Compound & Space group & System & Theory & CBM effective mass [m_e] \\
\hline
hexagonal tungsten disulfide & P6$_{3}$/mmc & - & GLLB-SC & 0.52 \\
tetragonal Mg$_{2}$SSe & P4/mmm & uniaxial ε_[110] = +1.5%, ε$_{⊥}$ = 0 & PBEsol & 0.31 \\
BiSbSnTe$_{4}$ & - & atomically thin sheet, -1.5% in-plane biaxial strain & WC & 0.10 \\
cubic AgAsCl$_{6}$CsRb & F-43m & cell parameters taken from CsRbAgSbCl$_{6}$ & TPSS & 0.35 \\
tetragonal Br$_{5}$CdCs$_{3}$ & I4/mcm & - & r2SCAN & 0.49 \\
Zr5S9Se & P3m1 & - & PBE+D3(BJ) & 0.57 \\
monoclinic lanthanum lutetium oxide & C2/m & +2% uniaxial deformation along [100] & r2SCAN & 1.25 \\
monoclinic Al$_{2}$GaN$_{4}$Sc & Pm & - & PBEsol & 0.31 \\